Within PBEsol, Al incorporated on the Si sublattice (4-fold site) in MgLa2Zn4Si3 (C222) (1-in-9 replacement) is found to have a density of states within about 0.4 eV of the Fermi level of 0.306 states/eV per atom.
Cr substituting for Mo (next to 4 S and 2 Se) in Ta2Mo3S5Se5 (P1) (1 in 6) was studied in r2SCAN+rVV10, where its substitution energy equals 1.15 eV.
Within HSE06, As incorporated on the Se sublattice in kesterite-type Ag2ZnGeSe4 (1-in-16 replacement) is found to have a substitution energy of 1.57 eV.
IrIn5 (I4/mcm) was studied in PBEsol, where its density of states within about 0.4 eV of the Fermi level equals 0.393 states/eV per atom.
Within HSE06, B substituting for C (next to 4 Si) in WSi2C3 (P3m1) (1 in 12) (remark: doubtful: it includes the strain energy of another functional's geometry) is found to have a substitution energy of 1.55 eV.
the ZnAl3 (010) surface (C2/m) (5.6 Å slab) was studied in LDA, where its work function equals 4.33 eV.
The (110) surface of Hf4CoAg (P4/mmm) (8.9 Å film) was studied in HSE06 (remark: doubtful), where its work function equals 3.95 eV.
P incorporated on the N sublattice (site 5 of 5) in Sc3In3Ga2N8 (C2/m) (1-in-24 replacement) was studied in HSE06 (remark: doubtful: it includes the strain energy of another functional's geometry), where its substitution energy equals 2.35 eV.
Within PBEsol, the MgTi (101) surface (P4/nmm) (13.7 Å slab) is found to have a work function of 3.65 eV.
Cu3AsS4 (P-43m) was studied in SCAN+rVV10, where its density of states within about 0.4 eV of the Fermi level equals 0.363 states/eV per atom.
the YNiIn2 (001) surface (Cmcm) (7.3 Å slab) was studied in PBEsol, where its density of states within about 0.2 eV of the Fermi level equals 0.883 states/eV per atom.
Within HSE06, the LiPoO2Br (001) surface (P21/m) (21.5 Å slab) is found to have an ionization potential of 6.52 eV.
the KInTe2 (100) surface (I4/mcm) (12.8 Å slab) was studied in PBEsol+D3, where its ionization potential equals 5.30 eV.
Sb incorporated on the Nb sublattice (next to 1 C and 5 N) in Ti5Nb3C2N6 (Pm) (1-in-6 replacement) was studied in HSE06 (remark: doubtful: it includes the strain energy of another functional's geometry), where its substitution energy equals 6.88 eV.
Hf4GeC2Bi (P-6m2) was studied in PET-OMAD-S (machine-learned potential), where its shear modulus (Hill average) equals 73.31 GPa, its Young's modulus (Hill average) equals 187.2 GPa, its elastic constant C11 equals 230.6 GPa, its elastic constant C12 equals 84.70 GPa, its elastic constant C13 equals 101.0 GPa and its elastic constant C33 equals 221.5 GPa.
Within PET-OMAD-S (machine-learned potential), TiNb4 (C2/m) is found to have a shear modulus (Hill average) of 19.04 GPa, a Young's modulus (Hill average) of 54.58 GPa, a Poisson's ratio (Hill average) of 0.433, a longitudinal speed of sound in a polycrystal of 4.478 km/s, a transverse speed of sound in a polycrystal of 1.537 km/s and an elastic Debye temperature of 201.2 K.
the ZrIr2Si (001) surface (Cmcm) (10.3 Å slab) was studied in PBEsol, where its work function equals 4.59 eV.
Se incorporated on the Te sublattice in A15 Nb3Te (dopant: Se, 12.5%) was studied in MS-B86bl, where its density of states within about 0.4 eV of the Fermi level equals 0.520 states/eV per atom.
the ScIrO4 (001) surface (P21/c) (7.0 Å slab) was studied in WC, where its electron affinity equals 5.78 eV.
Neutral interstitial O in TaAu2Cu (P4/mmm) (32-site supercell) was studied in r2SCAN+rVV10, where its density of states within about 0.4 eV of the Fermi level equals 0.528 states/eV per atom.
Within r2SCAN+rVV10, the IrNi3 (110) surface (P4/mmm) (5.5 Å slab) is found to have a density of states within about 0.2 eV of the Fermi level of 1.396 states/eV per atom, a spin polarisation near the Fermi level of -52.24 % and a largest spin moment on one atom of 0.908 μB.
Within HSE06, Fe incorporated on the Si sublattice in wurtzite-stannite Cu2CdSiS4 (1-in-4 replacement) is found to have a net spin moment of the cell of 4 μB and a largest spin moment on one atom of 3.764 μB.
the Rb2MgHF3 (100) surface (Immm) (6.1 Å slab) was studied in HSE06, where its surface energy equals 0.35 J/m².
A (0001) thin film of AcAt3 (thickness ≈ 12 Å, Br substituted for the outermost At) was studied in PBEsol, where its mean distance to the nearest neighbour equals 3.278 Å, its height between the outermost atoms equals 9.805 Å and its distance from a replaced site to the nearest atom of the rest of the film equals 3.095 Å.